Computed values

Within DFT-r2SCAN, delta-Cu$_{7}$In$_{3}$ is found to have an absorptive part of the interband relative permittivity at 0.5 eV of 114, an absorptive part of the interband relative permittivity at 0.75 eV of 76, an absorptive part of the interband relative permittivity at 1 eV of 41, an absorptive part of the interband relative permittivity at 1.25 eV of 26, an absorptive part of the interband relative permittivity at 1.5 eV of 25 and an absorptive part of the interband relative permittivity at 2 eV of 25.
Within DFT-r2SCAN, LaPd$_{2}$BiAs (space group P4/nmm) is found to have an absorptive part of the interband relative permittivity at 0.5 eV of 54, an absorptive part of the interband relative permittivity at 0.75 eV of 46, an absorptive part of the interband relative permittivity at 1 eV of 34, an absorptive part of the interband relative permittivity at 1.25 eV of 21, an absorptive part of the interband relative permittivity at 1.5 eV of 13 and an absorptive part of the interband relative permittivity at 2 eV of 16.
GdIr$_{4}$B$_{4}$ (space group P4$_{2}$/n) was studied in DFT-r2SCAN, where its modulus of rigidity equals 73.6 GPa, its elastic modulus (E) equals 201 GPa, its Poisson's coefficient ν equals 0.37, its mass per unit volume equals 14 g/cc, its bulk modulus under hydrostatic loading equals 247 GPa and its A^U equals 1.2.
lithium propanoate (C$_{3}$H$_{5}$LiO$_{2}$) (space group P2$_{1}$/c) was studied in r2SCAN+rVV10 shifted to the HSE06 gap, where its refractive index at 589 nm in a direction 35° from the a axis equals 1.48, its refractive index at 589 nm at 38° to the c axis equals 1.55 and its refractive index along the b axis at 589 nm equals 1.58.